crystal & case & functional & remark & ΔE$_{vac}$ relative to the adsorbate-free surface [eV] \\
\hline
hydrogen-passivated Si(111) surface with one H per outermost Si atom & reacted F2 (split into 2 × F (on Si)), adsorbate coverage of 0.87 per nm² & r²SCAN on r²SCAN+rVV10 geometries & other products may be lower & 0.33 \\
amorphous Al$_2$O$_3$ surface at a coverage of 7.2 F atoms per nm² & intact adsorbed CoCp(CO)2, adsorbate coverage of 0.90 per nm² & r²SCAN on r²SCAN+rVV10 geometries & one small patch, and a learned potential made the glass; the surface is metastable, as it has a lower form; a bond of the surface opens & -0.92 \\
β-Si3N4(0001) with 6.0 NH2 and 6.0 NH per nm² & adsorbed product of the step N-AlMeCl* + NH3 → N-AlCl(NH2)* + CH4 (earlier: AlMe2Cl monomer binds at N-H and loses Me as CH4), coverage 0.67 per nm² & r²SCAN on r²SCAN+rVV10 geometries & the product may have lower forms & 0.61 \\
OH-terminated amorphous InGaZnO$_4$ (6.9 OH nm⁻²) & intact adsorbed SiMe3(NMe2), adsorbate coverage of 0.86 per nm² & r²SCAN on r²SCAN+rVV10 geometries & one small patch, and a learned potential made the glass; the surface is metastable, as it has a lower form & -0.32 \\
α-cristobalite SiO2(101) with 4.9 single silanols per nm² & adsorbed product of the step Mg-O-H* + HfCl4 → Mg-O-HfCl3* + HCl (earlier: MgCp2 binds at O-H and loses Cp as CpH, then H2O replaces the grafted group's Cp with OH, releasing CpH), coverage 0.61 per nm² & r²SCAN on r²SCAN+rVV10 geometries & the product may have lower forms & 0.29 \\
bare (-111) surface of monoclinic HfO$_2$ & reacted HCOOH (split into CHO2 (on Hf) and H (on O)), adsorbate coverage of 0.76 per nm² & r²SCAN on r²SCAN+rVV10 geometries & other products may be lower & -0.31 \\
AlN(0001) with 0.75 ML NH$_2$ and 0.25 ML NH$_3$ together capping every top Al atom & reacted CF2 (turned into CHF2 (with H from the slab, on N)), adsorbate coverage of 1.00 per nm² & r²SCAN on r²SCAN+rVV10 geometries & the slab has an unscreened polarization field; other products may be lower & 0.70 \\